Simulation summary

1. AgFe2GaTe4 [Fmm2]: BEEF-vdW (remark: not the ground state) density of states within about 0.4 eV of the Fermi level 0.874 states/eV per atom, spin polarisation near the Fermi level -44.40 %, largest spin moment on one atom 2.863 μB